1. triclinic C₆H₁₈FeHgN₄S₅Sb₂ (P1̄): r2SCAN+rVV10 mean Bader charge on sulfur atoms -0.87 e
2. cubic Ba₄As₃ (I4̄3d): r2SCAN+rVV10 mean Bader charge on barium atoms 1.27 e, mean Bader charge on arsenic atoms -1.69 e
3. α-quartz BeF₂ (P3₁21): r²SCAN mean Bader charge on beryllium atoms 1.79 e, mean Bader charge on fluorine atoms -0.90 e
4. monoclinic V₃RhC (C2/m): r²SCAN mean Bader charge on vanadium atoms 1.08 e, mean Bader charge on rhodium atoms -1.29 e, mean Bader charge on carbon atoms -1.94 e
5. Pd8Cu2Ge (C2/m): r²SCAN mean Bader charge on palladium atoms -0.14 e, mean Bader charge on copper atoms 0.27 e, mean Bader charge on germanium atoms 0.55 e
6. cubic Ta₆GaSb (Pm3̄): r²SCAN mean Bader charge on tantalum atoms 0.31 e, mean Bader charge on gallium atoms -0.73 e, mean Bader charge on antimony atoms -1.14 e
7. monoclinic Ag₄In₂Al (Cm): r²SCAN mean Bader charge on silver atoms -0.33 e, mean Bader charge on indium atoms 0.17 e, mean Bader charge on aluminum atoms 0.97 e
8. CuC4N2H4Cl2 (C2/m): r2SCAN+rVV10 mean Bader charge on copper atoms 1.06 e, mean Bader charge on carbon atoms 0.55 e, mean Bader charge on nitrogen atoms -1.30 e, mean Bader charge on hydrogen atoms 0.15 e, mean Bader charge on chlorine atoms -0.64 e
9. monoclinic Rh₆PtGa (C2/m): r²SCAN mean Bader charge on rhodium atoms -0.06 e, mean Bader charge on platinum atoms -0.33 e, mean Bader charge on gallium atoms 0.67 e
10. tetragonal CdPaPuO₆ (P4₂nm): r2SCAN+U mean Bader charge on cadmium atoms 1.39 e, mean Bader charge on protactinium atoms 2.99 e, mean Bader charge on plutonium atoms 2.66 e, mean Bader charge on oxygen atoms -1.17 e
11. tetragonal HfP₂S₆ (P4₂/m): r²SCAN mean Bader charge on hafnium atoms 2.24 e, mean Bader charge on phosphorus atoms 1.40 e, mean Bader charge on sulfur atoms -0.84 e
12. rhombohedral SrPb₂As₂ (R3̄m): r2SCAN+rVV10 mean Bader charge on strontium atoms 1.41 e, mean Bader charge on lead atoms 0.48 e, mean Bader charge on arsenic atoms -1.19 e
13. orthorhombic Rb₂USe₂S₂ (Immm): r2SCAN+rVV10 mean Bader charge on rubidium atoms 0.82 e, mean Bader charge on uranium atoms 2.05 e, mean Bader charge on selenium atoms -0.92 e, mean Bader charge on sulfur atoms -0.93 e
14. orthorhombic C₄H₆N₄O₂ (Cmcm): r2SCAN+rVV10 mean Bader charge on carbon atoms 1.39 e, mean Bader charge on hydrogen atoms 0.38 e, mean Bader charge on oxygen atoms -1.28 e, mean Bader charge on nitrogen atoms -1.31 e
15. tetragonal K₅PPo (P4/mmm): r2SCAN+rVV10 mean Bader charge on potassium atoms 0.72 e, mean Bader charge on phosphorus atoms -2.06 e, mean Bader charge on polonium atoms -1.55 e
16. trigonal Ti₄Ir₂Cu₃ (P3̄m1): r²SCAN mean Bader charge on titanium atoms 1.39 e, mean Bader charge on iridium atoms -2.10 e, mean Bader charge on copper atoms -0.45 e
17. triclinic C₂₆H₂₂Ag₂F₁₄O₄S₂ (P1̄): r2SCAN+rVV10 mean Bader charge on silver atoms 0.58 e, mean Bader charge on hydrogen atoms 0.05 e, mean Bader charge on carbon atoms 0.46 e, mean Bader charge on oxygen atoms -1.22 e, mean Bader charge on sulfur atoms 0.01 e, mean Bader charge on fluorine atoms -0.67 e
18. rhombohedral Fe₆Ga (R3̄m): r²SCAN mean Bader charge on iron atoms 0.01 e, mean Bader charge on gallium atoms -0.08 e
19. triclinic C₁₂H₁₉BO₄ (P1̄): r2SCAN+rVV10 mean Bader charge on carbon atoms 0.10 e, mean Bader charge on hydrogen atoms 0.09 e, mean Bader charge on boron atoms 2.29 e, mean Bader charge on oxygen atoms -1.31 e
20. tetragonal Ni₁₂SnSb₃ (P4/mmm): r²SCAN mean Bader charge on nickel atoms -0.13 e, mean Bader charge on tin atoms 0.56 e, mean Bader charge on antimony atoms 0.32 e
21. AuScSe2 (R-3m): r2SCAN+rVV10 mean Bader charge on gold atoms 0.08 e, mean Bader charge on scandium atoms 1.80 e, mean Bader charge on selenium atoms -0.94 e
22. hexagonal Sc₃NiPt₂Sn₃ (P6̄2m): r²SCAN mean Bader charge on scandium atoms 1.62 e, mean Bader charge on nickel atoms -0.87 e, mean Bader charge on platinum atoms -1.85 e, mean Bader charge on tin atoms -0.10 e
23. rhombohedral ordered Y₂ZnIn₀.₅Al₀.₅ (R3̄m): r²SCAN mean Bader charge on yttrium atoms 1.43 e, mean Bader charge on zinc atoms -1.16 e, mean Bader charge on indium atoms -1.71 e, mean Bader charge on aluminum atoms -1.69 e
24. orthorhombic Ba₂CdBi₂ (Ibam): r2SCAN+rVV10 mean Bader charge on barium atoms 1.29 e, mean Bader charge on cadmium atoms 0.06 e, mean Bader charge on bismuth atoms -1.32 e